Computed values

## IrCuAl4 (R-3m), (11-20) surface, 6.2 Å film
PBE results
γ_surf: 1.37 J/m^2

## eta2-CuAl, (100) surface plane, 13.9 Å film
SevenNet-0 (machine-learned potential) results
γ_surf: 1.06 J/m^2

## Hf₂N₂O (I4/mmm), (101) surface plane, 7.4 Å film
PW91 results
remark: doubtful: it includes the strain energy of another functional's geometry
γ_surf: 1.04 J/m^2

## orthorhombic PtSi, (001) surface plane, 9.0 Å film
PBE results
γ_surf: 1.43 J/m^2